Computed values

[r²SCAN] O vacancy with added S near the amorphous SiO2/amorphous InGaZnO4 interface (model 2), 2.3 Å into the amorphous InGaZnO4 from interface 1 (remark: one site in one model; the defect moves or rebonds away from this site; an unsure charge correction; a lower structure may be missing; not checked against measurements): passivation reaction energy (negative if exothermic) exchanging atoms with orthorhombic S8 (Fermi level at mid-gap of amorphous InGaZnO4) = 1.28 eV, passivation energy, H2S in and H2 out, exothermic < 0, Fermi level at amorphous InGaZnO4 mid-gap = 1.56 eV
[HISS] O vacancy with added S near the interface of SiO2 on Si3N4, 0.2 Å into the amorphous Si3N4 from interface 1 (remark: one site in one model; not checked against measurements): passivation reaction energy (negative if exothermic) exchanging atoms with orthorhombic S8 (Fermi level at mid-gap of amorphous Si3N4) = -1.48 eV, passivation energy, H2S in and H2 out, exothermic < 0, Fermi level at amorphous Si3N4 mid-gap = -0.98 eV
[HSE06] Si dangling bond (backed by two Ge and one O) with added S near the interface of HfO2/SiO2 on Si0.75Ge0.25(001) strained to Si, 0.4 Å into the Si0.75Ge0.25 from interface 4, the lower (001) face of Si0.75Ge0.25 against SiO2 (remark: one site in one model; the site was built around H, so may be tight; a lower structure may be missing; not checked against measurements): passivation reaction energy (negative if exothermic) exchanging atoms with orthorhombic S8 (Fermi level at mid-gap of Si0.75Ge0.25) = -1.57 eV, passivation reaction energy (negative if exothermic) from H2S, releasing H2 (Fermi level at mid-gap of Si0.75Ge0.25) = -1.14 eV
[r²SCAN] V_O with added S near the a-Al2O3/a-InGaZn4O7 interface, 0.1 Å into the amorphous Al2O3 from interface 1 (remark: one site in one model; a nearby site is lower; a lower state of another sort isn't counted; a lower structure may be missing; includes a wider rearrangement of the stack; not checked against measurements): passivation reaction energy (negative if exothermic) exchanging atoms with orthorhombic S8 (Fermi level at mid-gap of amorphous InGaZn4O7) = 0.25 eV, passivation energy, H2S in and H2 out, exothermic < 0, Fermi level at amorphous InGaZn4O7 mid-gap = 0.53 eV